Computed values

As measured, InI (Cmcm) has a formation enthalpy of -116.3 kJ/mol (298 K). With PET-OMAD-S (machine-learned potential), we obtain for InI (indium monoiodide) (Cmcm) a formation energy of -0.55 eV atom⁻¹.
With optB88-vdW, we obtain for Zn4SeS2Te (Amm2) a formation energy of -0.66 eV atom⁻¹.
Calculations on SiGe2S6 (C2) with PET-OMAD-S+D3(BJ) (machine-learned potential) yield a formation energy of -0.48 eV atom⁻¹.
Calculations on a 2D sheet of WS2 (tungsten(IV) sulfide) (P63/mmc) (1L nanosheet) with MS2 (remark: doubtful: it includes the strain energy of another functional's geometry) yield a formation energy of -0.85 eV atom⁻¹.
With vdW-DF2, we obtain for MoP2 (Cmc21) (remark: doubtful: it includes the strain energy of another functional's geometry) a formation energy of -0.25 eV atom⁻¹.
With DFT-PBE, we obtain for ordered Ta0.5Nb0.5Ga3 (C2/m) a formation energy of -0.25 eV atom⁻¹.
Experiment gives ZrCl4 (P2/c) a formation enthalpy of -233 kcal/mol, or -2.02 eV/atom (298 K). Calculations on ZrCl4 (zirconium chloride) (P2/c) with r²SCAN+D3(BJ) yield a formation energy of -2.14 eV atom⁻¹.
Calculations on ordered ZnSi0.25Ge0.75N2 (P1) with DFT (LDA) (remark: doubtful: it includes the strain energy of another functional's geometry) yield a formation energy of -0.72 eV atom⁻¹.
Calculations on ordered PtGe0.5Si0.5 (Pmc21) with DFT (LDA) (remark: doubtful: it includes the strain energy of another functional's geometry) yield a formation energy of -0.53 eV atom⁻¹.
Calculations on C3Ge3Si4Sn2 (Cm) with DFT-PBEsol yield a formation energy of 0.37 eV atom⁻¹.
Calculations on ordered Ga0.5Al0.5Sb0.5As0.5 (I212121) with DFT-r2SCAN (remark: doubtful: it includes the strain energy of another functional's geometry) yield a formation energy of -0.38 eV atom⁻¹.
Calculations on Sc2InAl3N6 (P31m) with DFT-PBEsol yield a formation energy of -1.21 eV atom⁻¹.